According to DFT-LDA, TiS2 (#164) (uniaxially strained by -2.4% along [1-100]) has a lowest Γ-point phonon frequency excluding acoustic modes (imaginary reported as negative) of 199.4 1/cm.
At the rigid-ion Morse (force field) level, GeSiO4 (Cmmm) shows a lowest Γ-point phonon frequency excluding acoustic modes (imaginary reported as negative) of 189.4 1/cm.
At the GGA-PBEsol level, ordered Li3OCl0.5Br0.5 (#123) (biaxially strained by -2% in the (001) plane) shows a lowest Γ-point phonon frequency excluding acoustic modes (imaginary reported as negative) of 118.0 1/cm.
At the PET-MAD-S 1.6 (machine-learned potential) level, NbW2Mo (Pm) shows a lowest Γ-point phonon frequency excluding acoustic modes (imaginary reported as negative) of 133.2 1/cm.